Computed values

Q: What does r2SCAN give for rhombohedral NaAcPo2 (10-10) (space group R-3m, no. 166) (8.3 Å slab)?
A: The E_surf is 0.63 J/m2.

Task: estimate the PBEsol+SOC result for trigonal CsScMnBr6 (space group P312, no. 149).
Answer: largest local magnetic moment (spin contribution) 4.409 μB and largest magnitude of the atomic orbital moment μL 0.012 μB